crystal & space group & system & theory & remark & result & observed \\
\hline
Ni2OS & R-3m & - & PET-OMat-S (machine-learned potential) & - & elastic stiffness constant C44 75.12 GPa; isotropic Poisson ratio (VRH) 0.296; polycrystalline longitudinal elastic wave velocity vl 6.179 km s⁻¹; transverse sound velocity vt of the polycrystalline aggregate 3.324 km s⁻¹; Debye temperature derived from elastic moduli 477.8 K & - \\
TiSiC2 & P63mc & - & PET-OMat-S+D3(BJ) (machine-learned potential) & - & elastic stiffness constant C44 53.49 GPa; isotropic Poisson ratio (VRH) 0.317; polycrystalline longitudinal elastic wave velocity vl 8.978 km s⁻¹; transverse sound velocity vt of the polycrystalline aggregate 4.648 km s⁻¹; Debye temperature derived from elastic moduli 684.0 K & - \\
ordered Si0.5Ge0.5 & P63mc & in the SiSn lattice & LDA & - & elastic stiffness constant C44 37.38 GPa; isotropic Poisson ratio (VRH) -0.072; polycrystalline longitudinal elastic wave velocity vl 4.923 km s⁻¹; transverse sound velocity vt of the polycrystalline aggregate 3.597 km s⁻¹; Debye temperature derived from elastic moduli 390.7 K & - \\
Cd3S2Se & P3m1 & at 3 GPa & PET-OMat-S (machine-learned potential) & - & elastic stiffness constant C44 13.10 GPa; isotropic Poisson ratio (VRH) 0.387; polycrystalline longitudinal elastic wave velocity vl 4.058 km s⁻¹; transverse sound velocity vt of the polycrystalline aggregate 1.742 km s⁻¹; Debye temperature derived from elastic moduli 197.9 K & - \\
PbSnC2 & P-4m2 & - & GGA-PBEsol & doubtful & elastic stiffness constant C44 98.80 GPa; isotropic Poisson ratio (VRH) 0.245; polycrystalline longitudinal elastic wave velocity vl 4.989 km s⁻¹; transverse sound velocity vt of the polycrystalline aggregate 2.901 km s⁻¹; Debye temperature derived from elastic moduli 372.8 K & - \\
Fe5Co3Pt2 & P4/mmm & - & PET-OMat-S (machine-learned potential) & - & elastic stiffness constant C44 102.5 GPa; isotropic Poisson ratio (VRH) 0.331; polycrystalline longitudinal elastic wave velocity vl 5.067 km s⁻¹; transverse sound velocity vt of the polycrystalline aggregate 2.549 km s⁻¹; Debye temperature derived from elastic moduli 366.8 K & - \\
ordered InP0.5Sb0.5 & R3m & - & PET-OMat-S (machine-learned potential) & - & elastic stiffness constant C44 17.01 GPa; isotropic Poisson ratio (VRH) 0.295; empirically predicted hardness HV 3.111 GPa; polycrystalline longitudinal elastic wave velocity vl 3.743 km s⁻¹; transverse sound velocity vt of the polycrystalline aggregate 2.018 km s⁻¹; Debye temperature derived from elastic moduli 212.6 K & - \\
In3GaSe2S2 & P3m1 & - & PET-OMat-S+D3(BJ) (machine-learned potential) & - & elastic stiffness constant C44 8.58 GPa; isotropic Poisson ratio (VRH) 0.279 & - \\
FeAu4 & R-3m & - & EAM (force field) & - & elastic stiffness constant C44 28.12 GPa; isotropic Poisson ratio (VRH) 0.400; polycrystalline longitudinal elastic wave velocity vl 3.462 km s⁻¹; transverse sound velocity vt of the polycrystalline aggregate 1.413 km s⁻¹; Debye temperature derived from elastic moduli 189.5 K & - \\
BeZnS2 & R-3m & - & SevenNet-0 (machine-learned potential) & - & elastic stiffness constant C44 14.67 GPa; isotropic Poisson ratio (VRH) 0.305; polycrystalline longitudinal elastic wave velocity vl 5.728 km s⁻¹; transverse sound velocity vt of the polycrystalline aggregate 3.035 km s⁻¹; Debye temperature derived from elastic moduli 415.0 K & - \\
NbNiSi & F-43m & - & r²SCAN & - & elastic stiffness constant C44 83.34 GPa; isotropic Poisson ratio (VRH) 0.317; polycrystalline longitudinal elastic wave velocity vl 6.653 km s⁻¹; transverse sound velocity vt of the polycrystalline aggregate 3.442 km s⁻¹; Debye temperature derived from elastic moduli 465.6 K & - \\
RuCo2Ni & P4/mmm & - & MACE-MPA-0 (machine-learned potential) & - & elastic stiffness constant C44 134.7 GPa; isotropic Poisson ratio (VRH) 0.278; polycrystalline longitudinal elastic wave velocity vl 6.222 km s⁻¹; transverse sound velocity vt of the polycrystalline aggregate 3.450 km s⁻¹; Debye temperature derived from elastic moduli 503.0 K & - \\
K2TaBiO6 & P4/mmm & - & MACE-MPA-0 (machine-learned potential) & - & elastic stiffness constant C44 60.26 GPa; isotropic Poisson ratio (VRH) 0.209; polycrystalline longitudinal elastic wave velocity vl 5.761 km s⁻¹; transverse sound velocity vt of the polycrystalline aggregate 3.495 km s⁻¹; Debye temperature derived from elastic moduli 473.9 K & - \\
TiN & Fm-3m & in the HfN lattice & optB88-vdW & - & elastic stiffness constant C44 134.5 GPa; isotropic Poisson ratio (VRH) 0.155; polycrystalline longitudinal elastic wave velocity vl 7.527 km s⁻¹; transverse sound velocity vt of the polycrystalline aggregate 4.810 km s⁻¹; Debye temperature derived from elastic moduli 696.8 K & unstrained TiN (B1, Fm-3m): Debye temperature = 636 K (calorimetric, computed per mole of metal atoms only, low-temperature specific heat); unstrained TiN (cubic, Fm-3m): Poisson's ratio = 0.19 \\
KNbS3 & R3m & - & r²SCAN & - & elastic stiffness constant C44 1.76 GPa & - \\
CuAu-ordered In0.5Ga0.5Sb & - & - & LDA & - & elastic stiffness constant C44 32.89 GPa; isotropic Poisson ratio (VRH) 0.289; empirically predicted hardness HV 3.805 GPa; polycrystalline longitudinal elastic wave velocity vl 3.811 km s⁻¹; transverse sound velocity vt of the polycrystalline aggregate 2.074 km s⁻¹; Debye temperature derived from elastic moduli 220.9 K & - \\